First-principles data

* hexagonal TaN (tantalum nitride) (space group P-62m, No. 189), point defect Cd(N): RPBE on r2SCAN geometries (remark: not checked against measurements; may not be converged with the cell's size) solution energy (against bulk Cd and N2) 10.82 eV
* orthorhombic Mo₂C (dimolybdenum carbide) (space group Pbcn, No. 60), point defect Ga(Mo): RPBE on r2SCAN geometries (remark: not checked against measurements) solution energy (against bulk Ga and bulk Mo) 1.80 eV
* orthorhombic ZrSi₂ (zirconium disilicide) (space group Cmcm, No. 63), point defect Fe(Si), most favorable crystallographically distinct site: RPBE on r2SCAN geometries (remark: not checked against measurements) solution energy (against bulk Fe and bulk Si) 0.91 eV
* amorphous phase of MgAl₂O₄, one N2 molecule, energetically preferred site in one glass model, centered 2.42 Å from the nearest atom of the unperturbed network, closest approach N–Al at 1.97 Å: r2SCAN on r2SCAN+rVV10 geometries (remark: not checked against measurements; a learned potential made the glass; the gas is partly an ion, which semilocal DFT favours) solution energy (from the free gas, negative if bound) 2.19 eV
* amorphous HfO₂ with one added Pt atom, charge state +3, EF at midgap, averaged over the lowest-energy site of each cell: DD-PBE0 on r2SCAN geometries (remark: not checked against measurements; a learned potential made the glass) solution energy (against a free Pt atom) -0.73 eV
* MoP (space group P-6m2), Na on Mo's site, rich limits set by the pure elements or spontaneous vacancies, ignoring other compounds: r2SCAN (remark: not checked against measurements) solution energy (Mo-rich, Na from bulk Na) 2.46 eV, solution energy (P-rich, Na from bulk Na) 1.05 eV
* hexagonal ZrB₂ (zirconium diboride) (space group P6/mmm, No. 191), point defect Snᵢ: PBEsol on r2SCAN geometries (remark: not checked against measurements; may not be converged with the cell's size; it pushes an atom of B off its site) solution energy (against bulk Sn) 11.90 eV
* tetragonal TiAlN₂ (space group I4₁/amd, No. 141), B bound to the Ti vacancy, B with 3 N neighbours, one Al atom relocated onto the Ti sublattice, energy includes vacancy creation, B sourced from B₂H₆ with H₂ evolved, removed Ti to its pure element: RPBE on rescaled r2SCAN geometries (remark: not checked against measurements) solution energy (without zero-point energy) 3.68 eV, solution energy (with zero-point energy from r2SCAN) 3.40 eV
* amorphous SrTiO₃ with one added Ru atom, charge state +1, EF at midgap, averaged over the lowest-energy site of each cell: r2SCAN (remark: not checked against measurements; a learned potential made the glass) solution energy (against bulk Ru) 1.90 eV, solution energy (against a free Ru atom) -4.37 eV
* hexagonal Ti₃SiC₂ (titanium silicon carbide) (space group P6₃/mmc, No. 194), point defect Sn(C): PBEsol on r2SCAN geometries (remark: not checked against measurements) solution energy (against bulk Sn and diamond) 7.13 eV
* hexagonal Zr (zirconium) (space group P6₃/mmc, No. 194), point defect Bi(Zr): PBEsol on r2SCAN geometries (remark: not checked against measurements) solution energy (against bulk Bi) -0.82 eV
* amorphous Ta₇₅Si₂₅ with one added In atom, inserted into the largest voids, then relaxed, average over sites: r2SCAN (remark: not checked against measurements; a learned potential made the glass) solution energy (against bulk In) 2.59 eV
* cubic HfC (hafnium carbide) (space group Fm-3m, No. 225), point defect Sb(C), chemical potentials bounded by the elemental phases or spontaneous vacancy formation, competing compounds not considered: r2SCAN (remark: not checked against measurements) solution energy (Hf-rich, Sb from bulk Sb) 4.83 eV, solution energy (C-rich, Sb from bulk Sb) 6.28 eV
* WC (space group P-6m2), Cr on W's site: PBEsol on r2SCAN geometries (remark: not checked against measurements) solution energy (against bulk Cr and bulk W) 0.74 eV
* amorphous phase of InGaZnO₄, one Kr atom, energetically preferred site in one glass model, centered 2.09 Å from the nearest atom of the unperturbed network, closest approach Kr–O at 2.74 Å: rev-vdW-DF2 on r2SCAN+rVV10 geometries (remark: not checked against measurements; a learned potential made the glass; bonds of the glass change) solution energy (from the free gas, negative if bound) 2.47 eV
* hexagonal Pd₂Si (palladium silicide) (space group P-62m, No. 189), point defect Geᵢ: r2SCAN (remark: not checked against measurements) solution energy (against bulk Ge) 0.37 eV
* hexagonal NbB₂ (niobium diboride) (space group P6/mmm, No. 191), point defect Hᵢ, lowest-energy site, H coordinated by 1 B, relative to gas-phase H₂: r2SCAN (remark: not checked against measurements; the real crystal is probably full of vacancies, unlike this ideal one) solution energy (without zero-point energy) 2.37 eV, solution energy (with zero-point energy) 2.46 eV
* tetragonal Ta₄N₃ (space group I4/mmm, No. 139), point defect Zn(Ta), vacancy-ordered rock-salt structure, lowest-energy inequivalent site: RPBE on r2SCAN geometries (remark: not checked against measurements) solution energy (against bulk Zn and bulk Ta) 1.62 eV
* cubic ScAl (space group Pm-3m, No. 221), Ar bound to the Sc vacancy, 8 Al and 6 Sc around Ar, counting the energy to form the vacancy, Ar dissolved from its own gas, removed Sc placed in a pure Sc reservoir: r2SCAN+rVV10 on rescaled r2SCAN geometries (remark: not checked against measurements) solution energy (without zero-point energy) 4.92 eV, solution energy (with zero-point energy from r2SCAN) 4.95 eV
* hexagonal TiB₂ (titanium diboride) (space group P6/mmm, No. 191), point defect Mn(Ti): PBEsol on r2SCAN geometries (remark: not checked against measurements; may not be converged with the cell's size) solution energy (against bulk Mn and bulk Ti) 3.21 eV
* Mo (space group Im-3m), Os on Mo's site: optB86b-vdW on r2SCAN geometries (remark: not checked against measurements) solution energy (against bulk Os) 0.51 eV
* Ni2Si (space group Pnma), Br trapped at a vacancy of Ni, the lowest of the inequivalent Ni sites, Br next to 9 Ni and 1 Si, one Si atom moved from its own site to a site of Ni, including the vacancy's formation, Br taken from Br2 gas, removed Ni referred to the pure element: r2SCAN (remark: not checked against measurements) solution energy (without zero-point energy) 5.77 eV, solution energy (with zero-point energy) 5.79 eV
* cubic NiSi₂ (nickel disilicide) (space group Fm-3m, No. 225), point defect Moᵢ: RPBE on r2SCAN geometries (remark: not checked against measurements) solution energy (against bulk Mo) 0.03 eV
* amorphous phase of SnO₂, one N2 molecule, energetically preferred site in one glass model, centered 2.24 Å from the nearest atom of the unperturbed network, closest approach N–O at 2.39 Å: PBE0-D3(BJ) on r2SCAN+rVV10 geometries (remark: not checked against measurements; a learned potential made the glass; for the intact gas, which may also react with the glass) solution energy (from the free gas, negative if bound) 1.05 eV
* hexagonal NbN (niobium nitride) (space group P-6m2, No. 187), point defect Re(Nb), chemical potentials bounded by the elemental phases or spontaneous vacancy formation, competing compounds not considered: r2SCAN (remark: not checked against measurements) solution energy (Nb-rich, Re from bulk Re) 2.86 eV, solution energy (N-rich, Re from bulk Re) 0.20 eV
* hexagonal NbSi₂ (niobium disilicide) (space group P6₂22, No. 180), point defect Bᵢ, energetically preferred site, B with 4 Si and 4 Nb neighbors, B₂H₆ as the B source, H₂ released: RPBE on rescaled r2SCAN geometries (remark: not checked against measurements) solution energy (without zero-point energy) 1.14 eV, solution energy (with zero-point energy from r2SCAN) 0.82 eV
* cubic Mo₃Si (trimolybdenum silicide) (space group Pm-3n, No. 223), point defect Zn(Si), chemical potentials bounded by the elemental phases or spontaneous vacancy formation, competing compounds not considered: RPBE on r2SCAN geometries (remark: not checked against measurements) solution energy (Mo-rich, Zn from bulk Zn) -0.07 eV, solution energy (Si-rich, Zn from bulk Zn) 1.15 eV
* V2AlC (space group P63/mmc), Pd on C's site: optB86b-vdW on r2SCAN geometries (remark: not checked against measurements) solution energy (against bulk Pd and diamond) 5.80 eV
* cubic RuSi (ruthenium monosilicide) (space group Pm-3m, No. 221), point defect Pt(Ru): RPBE on r2SCAN geometries (remark: not checked against measurements; may not be converged with the cell's size) solution energy (against bulk Pt and bulk Ru) 1.23 eV
* amorphous phase of Ga₂O₃, one Ar atom, energetically preferred site in one glass model, centered 1.49 Å from the nearest atom of the unperturbed network, closest approach Ar–O at 2.67 Å: rev-vdW-DF2 on r2SCAN+rVV10 geometries (remark: not checked against measurements; a learned potential made the glass; bonds of the glass change) solution energy (from the free gas, negative if bound) 1.59 eV
* cubic OsAl (space group Pm-3m, No. 221), point defect Mo(Al): r2SCAN (remark: not checked against measurements) solution energy (against bulk Mo and bulk Al) 0.39 eV
* orthorhombic RhSi (rhodium silicide) (space group Pnma, No. 62), point defect Mg(Rh), chemical potentials bounded by the elemental phases or spontaneous vacancy formation, competing compounds not considered: r2SCAN (remark: not checked against measurements) solution energy (Rh-rich, Mg from bulk Mg) 2.07 eV, solution energy (Si-rich, Mg from bulk Mg) 0.38 eV